First-principles data

Crystal, Case, Functional, Minimum non-bonding separation of adsorbate C from surface Ru [Å]
"benzotriazole adsorbed on Ru(0001), with a full layer of H in fcc hollows", "non-dissociative adsorption, θ = 0.99 nm⁻²", r2SCAN+rVV10, 3.72